Compound; Space group; Case; Method; Result
La3YO6; R-3; lanthanum-site magnesium (Mg(La)), growth conditions giving the lowest defect formation energy; r2SCAN with HSE06 band edges; "E_f(q = +2, E_F = E_VBM) 1.08 eV; E_f(q = +1, E_F = E_VBM) 1.95 eV; E_f(q = 0, E_F = E_VBM) 2.95 eV; E_f(q = -1, E_F = E_VBM) 4.10 eV"
hexagonal Mg3BN3; -; magnesium vacancy (V(Mg)), Wyckoff 4f, x = 1/3, y = 2/3, z = 0.12; r2SCAN with HSE06 band edges; "ε(−1/0) − E_v 0.39 eV; E_c − ε(−1/0) 2.14 eV; ε(−2/−1) − E_v 1.69 eV; E_c − ε(−2/−1) 0.84 eV"